First-principles data

formula  space group  case  functional  remark  result
Zn6Se5Te  Cm, monoclinic  neutral vacant selenium site (site 1 of 5), 36-atom cell  r²SCAN  -  average nearest-neighbor outward relaxation at the defect site -0.096 angstrom; greatest distance moved by any host atom 0.746 angstrom
Ag7In2Ga2Sn  Cmmm, orthorhombic  silver-site cadmium (next to 8 Ag and 4 Sn), 1 in 14  r²SCAN  -  energy of substitution 0.08 eV
ZrFe3B2  P6/mmm, hexagonal  boron-site gallium, 1 in 12  HSEsol  -  electronic density of states near the Fermi level (within about 0.4 eV) 0.441 states/eV per atom; spin polarization near EF 8.01 %; net spin magnetization integrated over the cell 40.53 μB; maximum site-projected spin moment 2.647 μB
Zr2TaWSi2  Pmn21, orthorhombic  -  GGA-PBEsol  -  cell volume per atom 17.0 Å³/atom
dicalcium plumbide (Ca2Pb)  Pnma, orthorhombic  (100) face, 11.0 Å film  GGA-PBEsol  -  IP 2.84 eV
TiNiGe  -  slab cut parallel to the (110) plane, about 8 Å thick (on the ordered crystal's own axes), with Si for the outermost Ge  HSE  -  IP 4.14 eV
V2CoNi2Si4  P3m1, trigonal  neutral vacant nickel site (next to 7 Si and 1 V), 36-atom cell  PBEsol+DMFT  -  maximum long-time d-shell magnetic moment in the paramagnetic phase 1.334 μB; highest instantaneous on-site magnetic moment of the d electrons 2.271 μB
Ru4Pd4SbAs3  P-43m  -  r2SCAN+SOC  -  cell volume per atom 16.5 Å³/atom
In3PAs2  P-3m1, trigonal  -  MACE-MPA-0 (machine-learned potential)  -  elastic constant C44 35.77 GPa; Hill-averaged Poisson ratio 0.314; aggregate compressional wave velocity VP 4.059 km s⁻¹; vt (polycrystal) 2.113 km s⁻¹; elastic Debye temperature θD 248.9 K
CaMgGa2  P4/mmm, tetragonal  gallium-site tin, 1 in 16  r²SCAN  -  electronic density of states near the Fermi level (within about 0.4 eV) 0.315 states/eV per atom
Ir4Ni  R-3m, rhombohedral  -  GGA-PBEsol  -  elastic constant C33 646.6 GPa; elastic constant C44 177.5 GPa; Hill-averaged Poisson ratio 0.259; aggregate compressional wave velocity VP 5.516 km s⁻¹; vt (polycrystal) 3.144 km s⁻¹; elastic Debye temperature θD 437.6 K
magnesium orthovanadate (Mg3V2O8)  Cmce, orthorhombic  vanadium-site copper, 1 in 4  GGA-PBEsol  -  calculated electronic gap between occupied and empty levels 0.181 eV
AgMn2AsTe4  I-42m, tetragonal  -  GGA-PBEsol  not the ground state  cell volume per atom 30.6 Å³/atom
Ta2NbSi3C6  P3m1, trigonal  neutral silicon-on-carbon antisite (site 1 of 6), 36-atom cell  r2SCAN+SOC  -  electronic density of states near the Fermi level (within about 0.4 eV) 0.206 states/eV per atom
CaInAs  P4/nmm, tetragonal  -  GGA-PBEsol  without LO-TO splitting  maximum zone-center phonon frequency (no LO-TO splitting) 215 cm^-1
Pd14InSb  P4/mmm, tetragonal  neutral vacant palladium site (site 2 of 5), 32-atom cell  GGA-PBEsol  doubtful: the average over energy may be far from the value at the Fermi level itself, and can even change the other way  electronic density of states near the Fermi level (within about 0.4 eV) 1.058 states/eV per atom